First-principles data

gamma-CuBr (F-43m) by PET-MAD-S 1.6 (machine-learned potential) -> GH 10.99 GPa, VRH-averaged elastic modulus E 30.82 GPa, single-crystal elastic constant C11 60.08 GPa, single-crystal elastic constant C12 48.91 GPa, single-crystal elastic constant C44 17.24 GPa, ν_VRH 0.402 [measured: C11 = 43.5 GPa, C12 = 34.9 GPa, C44 = 14.7 GPa]